At the CCSD(T)//ωB97X-D3(BJ) level, the gas-phase ion-pair formation e⁻ + GaCl(OH)2 → GaCl(OH)⁺ + OH⁻ + e⁻ (remark: not checked against measurements) shows a thermodynamic energy threshold E_thr at 0 K of 10.58 eV.